hexagonal calcium antimonide (Ca5Sb3) [P6_3/mcm, No. 193], In substituting for Sb, 1 out of 12 by PET-MAD-S 1.6 (machine-learned potential) → substitution energy 1.9 eV
trigonal Au4Ag5InSn2 intermetallic [P3m1, No. 156], Zn substituting for Sn (site 1 of 2), 1 out of 8 by HSE → substitution energy -0.7 eV